Formula, Case, Theory, Remark, Activation energy from the adsorbed state [eV], Apparent activation energy (TS relative to the separated reactants) [eV], ΔE‡_rev (adsorbed products) [eV], Overall kinetic barrier for reaction and desorption (largest cumulative climb between any state and a later one) [eV]
α-cristobalite SiO2(101) with 4.9 single silanols per nm², "reaction Zn-O-H* + HfCl4 → Zn-O-HfCl3* + HCl (next cycle's ligand exchange; following O-H* + ZnMe2 → O-ZnMe* + CH4 and then O-ZnMe* + H2O → O-Zn(OH)* + CH4; the grafted Zn is bonded to one O and one OH of the surface), 1.63 nm² cell", rev-vdW-DF2//r²SCAN+rVV10, r2SCAN+rVV10 missed its lab check on barriers, 1.24, -0.44, 0.08, 1.46